Within SevenNet-l3i5+D3(BJ) (machine-learned potential), SnPtS₂Se₂ in Pm is found to have a lowest optical phonon at the zone centre (negative if imaginary) of 71.28 cm⁻¹.